Calculated properties

When Cu3AgCd2Ge2S4Se4 (C2, #5) is calculated with PET-OMat-S (machine-learned potential), the formation enthalpy is -0.4 eV/atom.
We ran r2SCAN+SOC on YCuP (P-6m2, #187) and found that its formation enthalpy is -1.2 eV/atom.
When a (110)-oriented surface of Zr2MnRh (P4/mmm, #123) (9.0 Å thick) is calculated with HSE06 hybrid DFT (remark: doubtful: it includes the strain energy of another functional's geometry), the surface formation energy is 1.3 J/m2.
When a (110)-oriented surface of VMo (Fd-3m, #227) (17.2 Å thick) is calculated with r2SCAN+D3(BJ)-ATM, the surface formation energy is 3.2 J/m2.
We ran SCAN+rVV10 on a (001)-oriented surface of SbAlTe3 (P-1, #2) (21.5 Å thick) and found that its electron work function is 4.4 eV.
When the (10-11) surface of Co2PtNi2 (R-3m) (6.7 Å film) is calculated with EAM (force field), the surface formation energy is 2.2 J/m2.
When Ru substituting for Fe in L12 FePd3 (1 out of 8) is calculated with PET-OMat-S (machine-learned potential), the substitution energy E_sub is 1.3 eV.
When the (100) surface of CsPbBr3 (Cmcm) (4.5 Å film) is calculated with HSE06 hybrid DFT, the average nearest-neighbour interatomic distance is 2.985 Å, the separation of the film's two opposite outermost atomic planes is 2.945 Å and the min. internuclear distance is 2.758 Å.
We ran MS-PBEl on Nb3Cd2 (Fmmm, #69) and found that its density of states within about 0.4 eV of the Fermi energy is 0.622 states/eV per atom.
When Pb substituting for In in AuAg3In (R3m, #160) (1 out of 7) is calculated with BEEF-vdW, the density of states within about 0.4 eV of the Fermi energy is 0.297 states/eV per atom.
We ran GGA-PBEsol on a (100)-oriented surface of Cd4SnSe5 (I4/mmm, #139) (8.0 Å thick) and found that its electron affinity is 4.2 eV.
We ran GGA-PBEsol on W substituting for Mo in TiMoAl4 (I-4m2) (1 in 4) and found that its substitution energy E_sub is 0.5 eV.
We ran optB88-vdW on Ag substituting for Mg in BaCa2Mg2Sn2 (R-3m, #166) (1 out of 8) (remark: doubtful: it includes the strain energy of another functional's geometry) and found that its substitution energy E_sub is -0.4 eV.
When Si substituting for P in FrGaP (Immm, #71) (doped with 10% silicon) is calculated with r2SCAN meta-GGA, the density of states within about 0.4 eV of the Fermi energy is 0.236 states/eV per atom.
When a (11-20)-oriented surface of PtPdNi2 (R-3m, #166) (5.3 Å thick) is calculated with r2SCAN meta-GGA, the net spin moment is 0.7 Bohr magnetons per atom.
When the (10-10) surface of Ca2Mg3Ag (P63/mmc) (10.5 Å film) is calculated with r2SCAN meta-GGA, the density of states within about 0.2 eV of the Fermi energy is 0.705 states/eV per atom.
We ran GGA-PBEsol on a (100)-oriented surface of tritin tetroxide (Pbam, #55) (18.2 Å thick) and found that its average nearest-neighbour interatomic distance is 2.109 Å, its separation of the film's two opposite outermost atomic planes is 16.60 Å and its min. internuclear distance is 2.044 Å.
When Ti5TaCo4 (P4/mmm, #123) is calculated with r2SCAN meta-GGA, the density of states within about 0.2 eV of the Fermi energy is 0.683 states/eV per atom, the spin polarisation near the Fermi level is 37.13 % and the max. atomic spin moment ms is 1.408 μB.
When a neutral Ni vacancy defect in Fe8Pt3Ni (Pmmm, #47) (relative to the pure elements, supercell of 48 atoms) is calculated with r2SCAN+rVV10 (remark: doubtful: it includes the strain energy of another functional's geometry), the formation energy is 1.8 eV.
We ran r2SCAN+SOC on Bi substituting for Nb (site 2 of 2) in Ca2Nb3O8 (C2/m, #12) (1 out of 6) (remark: doubtful: the average over energy may be far from the value at the Fermi level itself, and can even change the other way) and found that its density of states within about 0.4 eV of the Fermi energy is 0.232 states/eV per atom.
When a neutral V vacancy in VMoF6 (R-3) (32-atom cell) is calculated with r2SCAN meta-GGA, the M_tot per cell is 15 μB and the max. atomic spin moment ms is 1.898 μB.
When Se substituting for Nb in rhombohedral potassium niobium oxide (R3m, #160) (1 out of 9) is calculated with r2SCAN meta-GGA, the M_tot per cell is 1 μB and the max. atomic spin moment ms is 0.139 μB.
When a (100)-oriented surface of RbCl2 (I4/mmm, #139) (9.0 Å thick) is calculated with HSE06 hybrid DFT, the theoretical band gap is 3.6 eV.
We ran r2SCAN+SOC on a (010)-oriented surface of La2PtGa (P2_1/m, #11) (10.8 Å thick) and found that its electron work function is 3.1 eV.
When Ca2Mg25Sc18Ru9 (Cm, #8) (close dopant pair) is calculated with r2SCAN meta-GGA, the density of states within about 0.4 eV of the Fermi energy is 0.432 states/eV per atom and the E_int of the pair (< 0 for attraction) is 0.238 eV.
When a neutral Fe vacancy defect in LiLa2FeO6 (R-3, #148) (40-atom simulation cell) is calculated with r2SCAN meta-GGA (remark: not the ground state), the average nearest-neighbor outward relaxation at the defect site is 0.032 Å and the displacement d_max of the most displaced host atom is 0.099 Å.
We ran GGA-PBEsol on Pt substituting for Ag (site 2 of 2) in LaAg4In8 (C2/m, #12) (doped with 12.5% platinum) and found that its lattice parameter a is 11.40 Å, its b-axis length is 9.835 Å, its c is 5.830 Å, its average nearest-neighbor distance at the 10-coordinate dopant site is 2.906 Å and its volumetric strain based on volume per atom is -1.371 %.
When a (100)-oriented surface of CaZn2AlSi (I-4m2, #119) (6.0 Å thick) is calculated with PET-OMAD-S (machine-learned potential), the surface formation energy is 1.0 J/m2.
We ran GGA-PBEsol on a (11-20)-oriented surface of Zr4C2SbS (P-6m2, #187) (5.1 Å thick) and found that its surface formation energy is 2.2 J/m2.
We ran r2SCAN meta-GGA on the (001) surface of HfPdSi (Pnma) (11.3 Å film) and found that its electron work function is 3.9 eV.
We ran rev-vdW-DF2 on P substituting for Sn in α-stannous oxide (1 out of 16) and found that its density of states within about 0.4 eV of the Fermi energy is 0.094 states/eV per atom.
We ran HISS on a (010) film of HfIn2 (about 14 Å thick, with Cd for the outermost In) and found that its electron work function is 4.2 eV.